Computed values

When an O atom (bonded to 1 In and 2 Ga; 3.87 Å from the defect) at interstitial H (charge -1; as H on metal; nearest metals Ga at 1.7 Å, Ga at 2.0 Å, Zn at 2.9 Å, Ga at 2.9 Å and Ga at 3.4 Å) in underdense amorphous InGaZnO₄ of density 5.53 g/cm³ is calculated with DFT-r2SCAN (remark: not checked against measurements; a learned potential made the glass; usually not the lowest form at this charge; includes a lasting rearrangement of the glass; without the cell's charged background, about 0.2 eV higher per unit of positive charge; with the core hole its sign may differ), the O 1s BE shift (initial state only) vs. mean O BE of the defect-free film is -0.35 eV and the initial-state chemical shift of the O 1s XPS binding energy from the same atom's defect-free value is -0.33 eV.